According to r2SCAN+rVV10 with HSE06 band edges, a GaGeTe(0001)/CaMg₂N₂(0001) junction has a valence band offset (GaGeTe relative to CaMg₂N₂) of -0.235 eV and a conduction band offset (GaGeTe relative to CaMg₂N₂) of -2.74 eV. According to r2SCAN+rVV10 with HSE06 band edges, Pnma SrRuO3(101) on R-3m Ba2NF(10-14) (remark: this method failed a lab check: a barrier's change between two metals on one substrate) has an E_c − E_F at the interface of 0.952 eV and an E_F − E_v at the interface of 0.887 eV. At the r2SCAN+rVV10 with HSE06 band edges level, Cu(100) on Sr₂Ge(001) (remark: this method failed a lab check: a barrier's change between two metals on one substrate) shows an E_c − E_F at the interface of 0.351 eV and an E_F − E_v at the interface of 0.433 eV. According to r2SCAN+rVV10, Pm-3m LaB6(111) on Fm-3m CoSi2(111) has a work of interfacial separation of 2.05 J m⁻², a smallest cross-interface atomic separation of 2.04 angstrom and a contact potential difference of -1.28 eV. At the r2SCAN+rVV10 level, a film of NiSi(011) on NbTe₄(100) shows a work of interfacial separation of 0.913 J m⁻², a smallest cross-interface atomic separation of 2.48 angstrom and a contact potential difference of -0.0624 eV. According to HSE06+SOC, InAs/AlSb, coherently strained to (110)-oriented InAs has a conduction band offset (AlSb relative to InAs) of 1.34 eV, a valence band offset (InAs relative to AlSb) of -0.277 eV, a theoretical band gap E_g of InAs of 0.300 eV and a theoretical band gap E_g of AlSb of 1.36 eV. Experiment gives the interface of AlSb with InAs a conduction band offset of 1.36 eV (AlSb's edge is the higher, 298 K) and a valence band offset of 0.18 eV (AlSb's edge is the higher, (001) face). According to r2SCAN+rVV10, Pd(111) on a KTaO₃(110) (cubic perovskite structure) substrate (remark: this method failed a lab check: a work of adhesion's change between two substrates) has a work of separation (WoS) of 0.900 J m⁻², a min(W_sep, 2γ_metal) of 0.897 J m⁻² and a contact angle (CA) of 122 deg. According to r2SCAN+rVV10 with HSE06 band edges, a Ga₂AsP(100) [zincblende (110)]/orthorhombic SrZrO₃(010) junction has a valence band offset (Ga₂AsP relative to SrZrO₃) of 3.41 eV and a conduction band offset (Ga₂AsP relative to SrZrO₃) of -0.129 eV. According to r2SCAN+rVV10 with HSE06 band edges, a cubic C(111)/DyNiSb(110) junction, lattice match 2 (remark: 4f levels left out) has a valence band offset (C relative to DyNiSb) of -1.12 eV and a conduction band offset (C relative to DyNiSb) of 3.75 eV. At the r2SCAN+rVV10 level, a film of RhSi(111) on NiBr₂(0001) shows a smallest cross-interface atomic separation of 2.57 angstrom and an interfacial dipole of -0.00962 eV. According to r2SCAN+rVV10, a film of Sr₂TiO₄(001) on RbH(100) has a work of interfacial separation of 0.296 J m⁻², a smallest cross-interface atomic separation of 2.77 angstrom and an interfacial dipole of 0.414 eV. According to r2SCAN+rVV10 with HSE06 band edges, a Si(110)/tetragonal BaTiO₃(100) junction has a valence band offset (Si relative to BaTiO₃) of 2.42 eV and a conduction band offset (Si relative to BaTiO₃) of 0.253 eV. At the r2SCAN+rVV10 with HSE06 band edges level, Pm-3m Ba3SnO(110) on Fm-3m Li3Sb(110) (remark: this method failed a lab check: a barrier's change between two metals on one substrate) shows an E_c − E_F at the interface of 0.0439 eV and an E_F − E_v at the interface of 0.985 eV. At the r2SCAN+rVV10 level, Cr(110) on an AlF₃(011̄2) (rhombohedral trifluoride structure) substrate (remark: this method failed a lab check: a work of adhesion's change between two substrates) shows a work of separation (WoS) of 0.820 J m⁻², a min(W_sep, 2γ_metal) of 0.817 J m⁻² and a contact angle (CA) of 138 deg. According to r2SCAN+rVV10, P4/mbm Nb3B2(111) on P63/mmc Ru(10-10) has a work of interfacial separation of 5.92 J m⁻², a smallest cross-interface atomic separation of 2.07 angstrom and a contact potential difference of -0.724 eV. According to r2SCAN+rVV10 with HSE06 band edges, P4/mmm NbRu(110) on Cmme Pb2OClF(010) (remark: this method failed a lab check: a barrier's change between two metals on one substrate) has an E_c − E_F at the interface of 0.524 eV and an E_F − E_v at the interface of 2.81 eV. At the r2SCAN+rVV10 with HSE06 band edges level, a CeO₂(110)/AlP(110) junction shows a valence band offset (CeO₂ relative to AlP) of -2.36 eV and a conduction band offset (CeO₂ relative to AlP) of -1.14 eV. At the r2SCAN+rVV10 with HSE06 band edges level, a MgTe₂O₅(001)/tetragonal ZrO₂(001) junction shows a valence band offset (MgTe₂O₅ relative to ZrO₂) of 2.06 eV and a conduction band offset (MgTe₂O₅ relative to ZrO₂) of -0.359 eV. According to r2SCAN+rVV10, a film of Cr₂AlC(0001) on NaScO₂(101̄4), lattice match 2 (remark: this method failed a lab check: work of separation) has a work of interfacial separation of 1.14 J m⁻². According to r2SCAN+rVV10 with HSE06 band edges, a LaInO₃(001)/TiPtGe(110) junction has a valence band offset (LaInO₃ relative to TiPtGe) of -3.27 eV and a conduction band offset (LaInO₃ relative to TiPtGe) of -0.425 eV. At the r2SCAN+rVV10 with HSE06 band edges level, Be(0001) on hexagonal BN(0001) (remark: this method failed a lab check: a barrier's change between two metals on one substrate) shows an E_c − E_F at the interface of 3.85 eV and an E_F − E_v at the interface of 1.67 eV. At the DFT-r2SCAN level, a-Sc₀.₈Sn₀.₂O₁.₆/4H-SiC (remark: a learned potential made the glass) shows a density ρ of the insulating film of 4.16 g/cc and an optical dielectric constant of the insulator of 3.98. According to r2SCAN+rVV10 with HSE06 band edges, Pt(111) on PrCuS₂(001) (remark: this method failed a lab check: a barrier's change between two metals on one substrate; 4f levels left out) has an E_c − E_F at the interface of 1.29 eV and an E_F − E_v at the interface of 0.764 eV. At the HSE06+SOC level, Al₀.₅₆₂₅Ga₀.₄₃₇₅As₀.₄₃₇₅Sb₀.₅₆₂₅/In₀.₁₈₇₅Al₀.₀₆₂₅Ga₀.₇₅As₀.₅Sb₀.₅, coherently strained to (001)-oriented InP shows a conduction band offset (In₀.₁₈₇₅Al₀.₀₆₂₅Ga₀.₇₅As₀.₅Sb₀.₅ relative to Al₀.₅₆₂₅Ga₀.₄₃₇₅As₀.₄₃₇₅Sb₀.₅₆₂₅) of -0.579 eV, a valence band offset (Al₀.₅₆₂₅Ga₀.₄₃₇₅As₀.₄₃₇₅Sb₀.₅₆₂₅ relative to In₀.₁₈₇₅Al₀.₀₆₂₅Ga₀.₇₅As₀.₅Sb₀.₅) of -0.217 eV, a theoretical band gap E_g of Al₀.₅₆₂₅Ga₀.₄₃₇₅As₀.₄₃₇₅Sb₀.₅₆₂₅ of 1.45 eV and a theoretical band gap E_g of In₀.₁₈₇₅Al₀.₀₆₂₅Ga₀.₇₅As₀.₅Sb₀.₅ of 0.653 eV.